Computed values

Within r2SCAN, tetragonal ordered Sc$_{0.5}$In$_{0.5}$N (P4/mmm) ([110] axis strained uniaxially by -1%) is found to have a mean transverse strain of 0.293 %.

Within PBEsol, CdHgTe2 (P3m1) (-0.5% uniaxial strain along [11-20]) is found to have a mean transverse strain of 0.179 %.

InGa2AlO6 (R3) (+0.5% uniaxial strain along [0001]) was studied in PBEsol, where its mean transverse strain equals -0.107 %.

trigonal ordered GaSe$_{0.5}$S$_{0.5}$ (P3m1) ([11$\bar{2}$0] axis strained uniaxially by -1%) was studied in PBE+D3(BJ), where its mean transverse strain equals 0.243 %.

tetragonal Nb$_{2}$CuCo (P4/mmm) ([110] axis strained uniaxially by -3%) was studied in PBE, where its mean transverse strain equals 1.431 %.

NbFeCo3Cu3 (P-4m2) (-2.4% uniaxial strain along [001]) was studied in PBEsol, where its mean transverse strain equals 0.944 %.

rhombohedral ZnSnAsSb (R3m) ([1$\bar{1}$00] axis strained uniaxially by -1%) was studied in PBEsol, where its mean transverse strain equals 0.268 %.

AgCuSn (I4/mmm) (+2.4% uniaxial strain along [110]) was studied in PBE, where its mean transverse strain equals -0.701 %.